Simulation summary

formula	case	functional	remark	energy of solution of silicon from α-cristobalite, releasing monoclinic ZrO2 [eV per Si]	magnitude of the change in the vacuum-level step ΔE_vac due to doping [eV]
a free-standing (-111) film of 6 cation layers cut from monoclinic (P21/c) ZrO2	2×1 cell, bare, doped with 1 Si for Zr per 89 Å² cell, dopants in the middle layers	r2SCAN+rVV10	not checked against measurements	2.203	0.19